First-principles data

GFN1-xTB (tight binding) gives Pb3CdTe4 (lead cadmium telluride) [No. 12] a shear modulus (Hill average) of 27.99 GPa, a Young's modulus (Hill average) of 74.46 GPa, a Poisson's ratio (Hill average) of 0.330, a longitudinal speed of sound in a polycrystal of 3.570 km/s, a transverse speed of sound in a polycrystal of 1.799 km/s and an elastic Debye temperature of 193.6 K.
PET-MAD-S 1.6 (machine-learned potential) predicts that Al3InAs2Sb2 [No. 8] has a shear modulus (Hill average) of 28.81 GPa, a Young's modulus (Hill average) of 73.82 GPa, a Poisson's ratio (Hill average) of 0.281, a Vickers hardness (empirical estimate) of 4.350 GPa, a longitudinal speed of sound in a polycrystal of 4.607 km/s and a transverse speed of sound in a polycrystal of 2.541 km/s.
PBEsol gives Pb3PO4F3 [P1] a shear modulus (Hill average) of 10.38 GPa, a Young's modulus (Hill average) of 25.97 GPa, a Poisson's ratio (Hill average) of 0.251, a longitudinal speed of sound in a polycrystal of 2.226 km/s and a transverse speed of sound in a polycrystal of 1.284 km/s.
PET-MAD-S 1.6 (machine-learned potential) predicts that Ru4Ca2Ge2AsP [No. 38] has a shear modulus (Hill average) of 58.53 GPa, a Young's modulus (Hill average) of 146.5 GPa, a highest zone-centre vibration of the computed cell of 370.1 cm⁻¹, an energy of mixing from CaRu2GeAs and CaRu2GeP in the I4mm structure of 0.714 meV/atom, a Poisson's ratio (Hill average) of 0.251 and a longitudinal speed of sound in a polycrystal of 5.027 km/s.
MACE-MPA-0 (machine-learned potential) predicts that BaAgAu2Zn [I-4m2] has a shear modulus (Hill average) of 12.70 GPa, a Young's modulus (Hill average) of 35.25 GPa, an elastic constant C11 of 67.07 GPa, an elastic constant C12 of 38.08 GPa, an elastic constant C13 of 49.33 GPa and an elastic constant C33 of 68.70 GPa.
PBEsol predicts that Bi3SbIn4O12 [No. 6] has a shear modulus (Hill average) of 55.36 GPa, a Young's modulus (Hill average) of 146.7 GPa, a highest zone-centre vibration of the computed cell of 552.3 cm⁻¹, an energy of mixing from BiInO3 and SbInO3 in the Pnma structure of 2.450 meV/atom, a Poisson's ratio (Hill average) of 0.326 and a longitudinal speed of sound in a polycrystal of 4.997 km/s.
PET-MAD-S 1.6 (machine-learned potential) gives the K-Na-Sn-Bi compound KNaSn2Bi2 [No. 99] a shear modulus (Hill average) of 2.48 GPa, a Young's modulus (Hill average) of 7.12 GPa, an elastic constant C11 of 26.43 GPa, an elastic constant C12 of 22.32 GPa, an elastic constant C13 of 10.39 GPa and an elastic constant C33 of 24.57 GPa.
PET-OMat-S (machine-learned potential) gives CsTlIn2Cl4 (cesium thallium indium chloride) [No. 10] a shear modulus (Hill average) of 6.12 GPa, a Young's modulus (Hill average) of 16.40 GPa, a Poisson's ratio (Hill average) of 0.339, a longitudinal speed of sound in a polycrystal of 2.502 km/s, a transverse speed of sound in a polycrystal of 1.234 km/s and an elastic Debye temperature of 124.2 K.
LDA predicts that B1 aluminium nitride has a shear modulus (Hill average) of 241.3 GPa, a Young's modulus (Hill average) of 560.9 GPa, an elastic constant C11 of 484.5 GPa, an elastic constant C12 of 172.8 GPa, an elastic constant C44 of 323.5 GPa and a Poisson's ratio (Hill average) of 0.162. Experiment gives AlN (P63mc) a shear modulus of 126 GPa (ceramic, hot-pressed) and a Poisson's ratio of 0.25 (ceramic, hot-pressed). Experiment gives AlN (hexagonal, P63mc) a Young's modulus of 350 GPa (ceramic, approximate).
PET-OMAD-S (machine-learned potential) gives AuRb3SeS [No. 161] a shear modulus (Hill average) of 7.39 GPa, a Young's modulus (Hill average) of 19.40 GPa, an elastic constant C11 of 26.41 GPa, an elastic constant C12 of 12.95 GPa, an elastic constant C13 of 11.49 GPa and an elastic constant C33 of 30.85 GPa.
PBEsol gives MnHfF6 [R-3] a shear modulus (Hill average) of 20.64 GPa, a Young's modulus (Hill average) of 45.47 GPa, an elastic constant C11 of 43.69 GPa, an elastic constant C12 of -7.88 GPa, an elastic constant C13 of 15.53 GPa and an elastic constant C33 of 48.63 GPa.
LDA gives LiSrCuF6 (lithium strontium copper fluoride) [No. 149] a shear modulus (Hill average) of 26.63 GPa, a Young's modulus (Hill average) of 71.43 GPa, an elastic constant C11 of 105.7 GPa, an elastic constant C12 of 60.79 GPa, an elastic constant C13 of 59.86 GPa and an elastic constant C33 of 102.9 GPa.